First-principles data

Within r²SCAN+rVV10, tetragonal (P42/nmc) HfO2 with Fe on 18.8% of the cation sites and compensating vacancies on 4.69% of the O sites (stress-free, one quasi-random Hf26Fe6O61 cell) (remark: the tetragonal cell is distorted, and is tetragonal only on average) is found to have a Fe effective coordination number of 4.8, an average bond distance of Fe to its bonded neighbors of 1.975 Å, a Hf effective coordination number of 6.7, an average bond distance of Hf to its bonded neighbors of 2.129 Å, an O effective coordination number of 3.3 and an average bond distance of O to its bonded neighbors of 2.102 Å.

Within r²SCAN+rVV10, polar orthorhombic (Pca21) HfO2 with Fe on 6.25% of the cation sites and compensating vacancies on 1.56% of the O sites (stress-free, one quasi-random Hf30Fe2O63 cell) is found to have a Fe effective coordination number of 5.4, an average bond distance of Fe to its bonded neighbors of 2.044 Å, a Hf effective coordination number of 6.7, an average bond distance of Hf to its bonded neighbors of 2.126 Å, an O effective coordination number of 3.4 and an average bond distance of O to its bonded neighbors of 2.121 Å.

Within r²SCAN+rVV10, tetragonal (P42/nmc) Hf0.5Zr0.5O2 with Fe on 6.25% of the cation sites and compensating vacancies on 1.56% of the O sites (stress-free, one quasi-random Hf15Zr15Fe2O63 cell) is found to have a Fe effective coordination number of 4.3, an average bond distance of Fe to its bonded neighbors of 1.947 Å, a Hf effective coordination number of 6.5, an average bond distance of Hf to its bonded neighbors of 2.128 Å, a Zr effective coordination number of 6.7 and an average bond distance of Zr to its bonded neighbors of 2.149 Å.

monoclinic Hf0.5Zr0.5O2, space group P21/c, doped with iron (12.5% of cation sites) and containing 3.12% compensating oxygen vacancies (σ = 0, single SQS configuration, Hf14Zr14Fe4O62) was studied in r²SCAN+rVV10, where its Fe effective coordination number equals 5.1, its average bond distance of Fe to its bonded neighbors equals 1.995 Å, its Hf effective coordination number equals 6.6, its average bond distance of Hf to its bonded neighbors equals 2.120 Å, its Zr effective coordination number equals 6.5 and its average bond distance of Zr to its bonded neighbors equals 2.126 Å.